{"compound": "BGaSiTi6", "space_group": "P-6", "method": "DFT-LDA", "remark": "doubtful: it includes the strain energy of another functional's geometry", "mixing enthalpy with respect to P-62m Ti6BSi2 and P-62m Ti6BGa2 [meV per atom]": -1.245}